compound, theory, relative energy (starting structure = 0) [eV]
"Si: silicon with 2 B and 1 N added, and 2 Si removed, in charge state −1, structure bc0c53", PBEsol, -1.64